- reconstructed bare β-Si3N4(0001), one impact of a neutral 25 eV Br atom, along the normal, targeting a point 0.1 Å from the highest Si, on a line 0.10 Å from Si 0.6 Å below the top and 1.66 Å from N at the top, slab at 0 K: r2SCAN molecular dynamics (remark: one trajectory, not a mean) largest depth attained by Br along the inward normal from the uppermost host atom (negative above it) 0.24 Å, minimum over time of the distance from the projectile to the nearest N atom 2.07 Å, minimum over time of the distance from the projectile to the nearest Si atom 1.61 Å, highest recoil energy among the slab's silicon atoms 9.35 eV, highest recoil energy among the slab's nitrogen atoms 4.52 eV